ωB97M-V//ωB97X-D3(BJ) predicts that the gas-phase dissociation MoMe(CO)⁺ → MoMe⁺ + CO (remark: not checked against measurements) has a dissociation energy at 0 K of 1.28 eV.

r2SCAN+rVV10 predicts that Sr-doped polar orthorhombic HfO2 (Pca2₁) with Sr on 3.12% of cation sites and charge-compensating vacancies on 1.56% of O sites (stress-free boundary conditions, one quasirandom Hf31SrO63 simulation cell, whole-cell polarization switching that swaps polar and spacer layers) (remark: not checked against measurements) has a ΔE between final and initial polarization states, E_final − E_initial, with dopants kept on their original sites of 21.8 meV per formula unit and a spontaneous polarisation along c, taken as half the switched charge of 49.6 μC/cm2.

transition-state theory on rev-vdW-DF2//r2SCAN+rVV10 gives the reaction [C4H9S]* + MoCl5 → Cl* + [C4H9S]MoCl4* at a full inhibitor layer of butanethiol (bound by BuSH → C4H9S* + ½ H2; 5.9 per nm²), less one molecule per cell, on bare Mo(110) (1.54 nm² cell, gas at 10 Pa) (remark: not checked against measurements; from a constrained structure, not a true saddle; other bonds change too; the adsorbed precursor is ionized, so this holds only at about one per cell; the separated products may be too high; the top may be a constrained point on the way into the layer; with estimated vibrations) a common logarithm of the net per-site reaction rate in s⁻¹ at 250 °C, competition from other reactions ignored of 4.1, a common logarithm of the net per-site reaction rate in s⁻¹ at 400 °C, competition from other reactions ignored of 4.1 and a common logarithm of the net per-site reaction rate in s⁻¹ at 550 °C, competition from other reactions ignored of 4.0.

transition-state theory on HSE06-D3(BJ)//r2SCAN+rVV10 predicts that the reaction C11H19O2* + H* → Hthd at a full inhibitor layer of 2,2,6,6-tetramethyl-3,5-heptanedione (enol) (bound by Hthd + OH* → C11H19O2* + H2O; 1.4 per nm²) on amorphous SiO2 with 4.1 OH per nm² (1.45 nm² cell) (remark: r2SCAN+rVV10 missed its lab check on layers' densities and losses; one patch of a glass that a learned potential made; the loss may only thin the layer; the reference surface relaxed to a lower form; the slab has a lower form) has a common logarithm of the net per-site reaction rate in s⁻¹ at 150 °C, competition from other reactions ignored of -22.5, a common logarithm of the net per-site reaction rate in s⁻¹ at 250 °C, competition from other reactions ignored of -14.6, a common logarithm of the net per-site reaction rate in s⁻¹ at 350 °C, competition from other reactions ignored of -9.4 and a common logarithm of the net per-site reaction rate in s⁻¹ at 450 °C, competition from other reactions ignored of -5.6.

DD-PBE0 on r2SCAN geometries predicts that an additional K atom in phosphosilicate glass (PSG) containing one P atom for every eight Si atoms (charge: +1, configurational average over supercells) (remark: not checked against measurements; the glass is a bond-switching model) has an energy barrier to migrate 10 Å from the most stable site of 1.11 eV.

PBEsol at r2SCAN's lattice gives interstitial H next to interstitial O in monoclinic HfO2 in P21/c (charge +1, at a 3-fold site of O, C1 symmetry, local vibrational mode: the 2nd highest of 4, a bend or wag of H across its bond to O) a vibrational frequency in the harmonic approximation of 892 cm-1.

RPBE//rev-vdW-DF2 gives MoNF3* → MoNF2* + F* on the Mo/N-terminated β-Mo2N(001) surface an intrinsic activation energy of the surface step, from the adsorbed reactant of 0.73 eV.

r2SCAN with HSE06 band edges gives P substituting for Zn (PZn) in wurtzite ZnO (optimal growth conditions for doping, P at -0.73 eV and Zn at 0 eV on a chemical-potential scale where the pure elements are 0) (remark: an unsure finite-size correction; not checked against measurements) a formation energy E_f of the defect with charge +3 for a Fermi level at the top of the valence band of -5.29 eV and a defect formation enthalpy with the Fermi energy at midgap of -1.48 eV.

DFT-PBEsol gives the Al vacancy on Al/Lu-terminated C15 Al2Lu(110) (ideal cut, lowest-energy termination) (remark: the same calculation in r2SCAN missed its lab check on pure metals' adatoms; its lowest form is Al vacancy plus Al on Lu's site plus Lu on Al's site; a lower path may exist; this ideal face wouldn't be stable in equilibrium) a hopping barrier across [-110] of 2.16 eV, an effective diffusion barrier across [-110], formation energy plus migration barrier, stoichiometric crystal at 300 °C of 3.00 eV and a migration barrier across [-110] relative to the lowest metastable state on the path of 2.10 eV.

r2SCAN+rVV10 gives the etch step CH3Cl(g) → CH3 (on 1 O) + Cl (on 1 Ti) (CH3Cl breaking its C-Cl bond) on bare anatase TiO2(101) (1.16 nm² surface cell) (remark: not checked against measurements) an activation energy E_a, referenced to the adsorbed state of 1.53 eV, an energy of the TS referenced to the separated reactants of 0.91 eV, a reverse activation barrier, E_a,rev of 1.73 eV and an overall energy barrier (largest energy rise from any state to any later state) of 1.53 eV.

r2SCAN with semicore states gives an O atom (bonded to 1 In and 2 Ga at 1.80 to 2.24 Å) in amorphous InGaZnO4 generated with a cooling rate of 270 K/ps (defect-free, melt-quenched sample 2) (remark: such values missed their lab check; a learned potential made the glass) a ¹⁷O QCC (C_Q) of 5.19 MHz.

r2SCAN with HSE06 band edges predicts that interstitial W in GaAl7N8 in Cm (an ordered alloy) (remark: a lower state may be missing; such peaks were too low in GaN) has a luminescence band maximum for radiative capture of a hole by the defect with charge +1 of 2.04 eV.

harmonic transition-state theory on rev-vdW-DF2 predicts that the reaction Ru(tmm)(CO)2* → Ru(CO)2* + tmm* on Al-terminated RuAl(100) (tmm: trimethylenemethane) (remark: this method missed its lab check on barriers) has a 300 °C reverse rate constant per site at unit coverages, log10(k/s⁻¹) of 7.5.

TASK on r2SCAN+rVV10 geometries predicts that a polar o-phase (Pca21) Hf0.5Zr0.5O2 (001) layer between two grounded Si-terminated WSi2 (001) contacts (8 cation planes thick, ordered alloy, tetragonal WSi2 strained to fit the film, abrupt single-domain model, polarization counted from cubic fluorite) (remark: the same calculation in HSE06 missed its lab check) has a Φ_n (P pointing away from the interface) of 1.87 eV, an electron injection barrier at the electrode to which the polarization points of 2.59 eV, a depth of the valence-band maximum below the electrode Fermi level (P away from the interface) of 3.49 eV and a hole Schottky barrier height with polarization pointing toward the interface of 2.77 eV.

r2SCAN+rVV10//rev-vdW-DF2 gives the reaction Si3H8* + Cl* → SiH3SiH2SiH2* + HCl* on Si-terminated C54-TiSi2(111) precovered with 10.3 Cl per nm² (1.36 nm² cell) (remark: the same calculation in rev-vdW-DF2 missed its lab check on clean surfaces' barriers; the surface itself rearranges; the layer rearranges into a lower form than its reference; an adsorbed state may be short-lived; the layer has a lower arrangement that the search missed; the barrier may be too high, as the path starts above the reactants' lowest state; may include a further rebuilding of the surface) a reverse activation energy relative to the separately adsorbed products of 2.46 eV.

DD-PBE0 on r2SCAN+rVV10 geometries gives a rutile-type TiO2–SiO2 superlattice with (100) interfaces (sublayers of 3 and 3 cation planes, respectively, stress-free P2/m structure) (remark: not checked against measurements) a computed band gap E_g of 3.1 eV.

LAK predicts that SnP3 in R-3m (r2SCAN structure) has a ρ₀λ product along a (constant mean free path approximation) of 35.0 ×10⁻¹⁶ Ω m², a c-axis ρ₀λ figure of merit in the constant-mean-free-path approximation of 19.7 ×10⁻¹⁶ Ω m² and a resistivity times electron mean free path (same λ for all states, from the directional mean of the conductivity) of 27.8 ×10⁻¹⁶ Ω m².

PBE0-D3(BJ)//ωB97X-D3(BJ) predicts that the gas-phase dissociative ionization e⁻ + PH2(NEtMe) → PH2 + NEtMe⁺ (rearranged) + 2 e⁻ (remark: not checked against measurements) has a thermochemical threshold E_th(0 K) of 7.92 eV.

HSE06 on r2SCAN geometries gives molybdenum interstitial in hydrogenated SiCN glass, 39 at.% hydrogen (charge state 0, ground-state site in each structural model, averaged over models) (remark: not checked against measurements; the glass is a bond-switching model) a solution energy relative to a free Mo atom of -2.42 eV.

ωB97M-V/SMD//B3LYP-D4 predicts that the second intermediate in the aqueous cleavage of the P-O bond of PO(OH)2-OSi(OH)3 (a cluster model of phosphosilicate glass) by HF with H3O⁺ (3 further explicit waters, etchant at 1 mol/L, its parts already together, associative path; at this point: adduct) has a bond order (Wiberg) of the P–O linkage to the departing fragment of 0.52, an intrinsic atomic orbital (IAO) charge on the P center of 2.25 e, an intrinsic atomic orbital (IAO) charge of the departing oxygen of -0.99 e and a WBI of the newly formed P–F bond of 0.50.

optB88-vdW//rev-vdW-DF2 gives Ru(CH3)Cl3* + H* → RuCl3* + CH4* on Ru(0001) (remark: the same calculation in rev-vdW-DF2 missed its lab check; the saddle is only one stage's, and another may be higher; DFT didn't follow the whole path) a transition-state energy relative to the separately adsorbed reactants of 0.59 eV.

DFT-HSE06 gives a vacant Ga site (VGa) in hexagonal GaN (charge -1, spin 1, about Cs symmetry, nucleus: Ga with 4 N at 1.86 to 1.99 Å, 3.32 Å from the atom with the most spin, mean of 2 alike) (remark: the isotropic part lacks core polarization) a gallium-69 hyperfine parameter along the principal axis of weakest coupling of -5.11 MHz, a ⁶⁹Ga principal hyperfine coupling constant (second largest in magnitude) of -5.12 MHz and a principal value of A(⁶⁹Ga) with the greatest magnitude of -5.64 MHz.

rev-vdW-DF2 gives the surface reaction Ir(CH2CHCH2)3* → Ir(CH2CHCH2)2(CH2CHCH)* + H* on the Si-terminated IrSi(011) surface (axes b < a < c) a r(C···H) of the scissile bond in the transition structure of 1.55 Å, a magnitude of the imaginary frequency at the transition state in the rigid-slab approximation of 748 cm-1, a net atomic Bader charges summed over the adsorbate in the transition state of -0.80 e and a zero-point vibrational energy correction to the forward reaction barrier of -0.16 eV.

LAK on r2SCAN geometries gives an O atom (bonded to 4 In at 2.17 to 2.23 Å) in a-In-Zn-O (cation ratio In:Zn = 2:1) (defect-free, melt-quenched sample 1) (remark: such values missed their lab check; a learned potential made the glass) a ¹⁷O QCC (C_Q) of -1.80 MHz.